DFT results

monoclinic MnCrWO<sub>6</sub> (C2, #5); r²SCAN+U; maximum local magnetic moment 3.33 Bohr magnetons; magnetisation μ<sub>0M</sub> 0.00 T; energy of the lowest non-ferromagnetic order relative to the ferromagnetic state -9.1 meV per magnetic atom
triclinic ScTi<sub>8</sub>Cl<sub>18</sub> (P1, #1); r²SCAN+U+rVV10; maximum local magnetic moment 1.70 Bohr magnetons; magnetisation μ<sub>0M</sub> 0.00 T; energy of the lowest non-ferromagnetic order relative to the ferromagnetic state -32 meV per magnetic atom